DFT results

## protolytic ligand substitution of TiI4(g) with CH3C(O)OH(g) that produces Ti(CH3C(O)O)I3(g) and releases HI(g)
transition-state theory with Eckart tunneling on ωB97M-V//ωB97X-D3(BJ) results
remark: this method missed its lab check on rates
log10 per-collision reaction probability (HPL, 100 °C): -7.3
log10 per-collision reaction probability (HPL, 200 °C): -6.8
log10 per-collision reaction probability (HPL, 300 °C): -6.5
log10 per-collision reaction probability (HPL, 400 °C): -6.2

## beta-Si3N4 [P63/m], C on Si's site next to Ti on Si's site, net spin 0 μB at charge -2 and 1 μB at charge -3, in a metastable form at charge -3
r2SCAN results
remark: the spin is unsure
configuration coordinate displacement ΔQ for the -2/-3 transition: 1.52 amu^½ Å
ΔR_max between charge states -2 and -3: 0.19 Å

## In-Ga-Zn oxide (amorphous, 1:2:1 metal atomic ratio), O atom (bonded to 2 In and 1 Ga at 1.86 to 2.09 Å), no defects, quench #8
HSE06 on r2SCAN geometries results
remark: such values missed their lab check; a learned potential made the glass; the sign means little, as η is near 1
electric quadrupole coupling constant C_Q of the O-17 nucleus: 4.96 MHz

## NiAl [Pm-3m], Be migration by the vacancy mechanism, on Ni's site, paired with a vacancy of Ni
RPBE on r2SCAN geometries results
remark: not checked against measurements; an upper bound; activation energies built on it missed their lab check
migration energy for three-dimensional diffusion: 2.18 eV
E_saddle,max (solute hops) − E_min (solute–vacancy pair): 1.13 eV

## amorphous In-Ga-O with In:Ga = 3:1, O atom (bonded to 3 In and 1 Ga; to 2 In and 1 Ga without the defect; 3.65 Å from the defect) at an O vacancy holding two H (charge +2; as one H on metal and a hydroxyl; the missing O was bonded to 3 In and 1 Ga; nearest metals In at 2.1 Å, Ga at 2.2 Å, In at 2.2 Å, In at 2.5 Å and In at 3.4 Å)
HSE06 on r2SCAN geometries results
remark: such values missed their lab check; a learned potential made the glass
electric quadrupole coupling constant C_Q of the O-17 nucleus: -3.19 MHz

## H-covered Si(001)-2×1 with rebonded SB steps, reaction Ge2H6(g) + H* → GeH3* + GeH4(g) (exchange with a surface group; the molecule's Ge atom gives one of its own H atoms to the leaving group, and takes the surface's) at a surface Si atom that is rebonded to a step, 4.73 nm² cell
transition-state theory on rev-vdW-DF2//r2SCAN+rVV10 results
remark: not checked against measurements
lg(r/s⁻¹) per free surface site, gas → TS, 1 Torr, 400 °C: -4.6
lg(r/s⁻¹) per free surface site, gas → TS, 1 Torr, 600 °C: -2.7
lg(r/s⁻¹) per free surface site, gas → TS, 1 Torr, 800 °C: -1.4
lg(r/s⁻¹) per free surface site, gas → TS, 1 Torr, 1000 °C: -0.6
log10 of the rate constant in s⁻¹ from the adsorbed state at 400 °C: 3.4
log10 of the rate constant in s⁻¹ from the adsorbed state at 600 °C: 5.8

## gallium nitride, Ca_Ga–V_N, charge 0, atom: N with 3 Ga at 1.89 to 1.90 Å and 1 Ca at 2.22 Å, 2.2 Å from the defect
r2SCAN ΔSCF results
remark: such values missed their lab check
change in nitrogen 1s binding energy from its perfect-crystal value: -0.91 eV
initial-state component of the nitrogen 1s XPS chemical shift, referenced to the defect-free host: -1.01 eV
final-state contribution to the N 1s core-level shift relative to the perfect crystal: 0.10 eV

## the gas-phase dissociation Pt(OH)(acac)⁺ → Pt(acac) + OH⁺, acac: acetylacetonato
ωB97M-V//ωB97X-D3(BJ) results
remark: not checked against measurements
dissociation energy D_0: 8.65 eV

## La/H co-substituted tetragonal Hf0.5Zr0.5O2 of space group P42/nmc, with La on 6.25% of cation sites and H on 3.12% of anion sites, zero stress, one Hf15Zr15La2O62H2 special quasirandom structure (SQS)
HSE06 results
remark: not checked against measurements; the tetragonal cell is distorted, and is tetragonal only on average
calculated band-gap energy (counting any defect levels): 5.50 eV

## Ti2CN [I4_1/amd], Mn interstitial migration, ordered phase of the alloy
RPBE on r2SCAN geometries results
remark: not checked against measurements
energy barrier for migration parallel to [100]: 0.22 eV
migration energy for three-dimensional diffusion: 0.96 eV
solution energy at the highest saddle point, relative to bulk Mn: 6.38 eV

## CH3OH(ads) → CH3O(ads) + H(ads) on MeCp-covered Rh(211) (1.7 MeCp/nm²), cell cross-section 1.78 nm^2
rev-vdW-DF2 results
remark: not checked against measurements; the layer has a lower arrangement that the search missed
surface reaction energy ΔE, each adsorbate in its own cell: -0.49 eV

## aqueous oxidation of the Si-Si bond of SiF3-SiH2BH3⁻ (a cluster model of boron-doped silicon) by HO2⁻, 3 more waters included explicitly, 1 mol dm⁻³ etchant, oxidation proceeds stepwise
ωB97M-V/SMD//B3LYP-D4 results
remark: this method missed its lab check; continuum solvation is poor at so high a charge
gas-phase electronic term ΔE‡_gas of the Gibbs energy of activation at 25 °C: 70.1 kJ/mol
continuum solvation contribution to ΔG‡ at 25 °C: -19.2 kJ/mol
zero-point vibrational energy (ZPVE) contribution to the Gibbs energy of activation at 25 °C: -7.5 kJ/mol
thermal enthalpy term in the activation free energy at 25 °C: 1.4 kJ/mol
−TΔ‡S (25 °C): -4.2 kJ/mol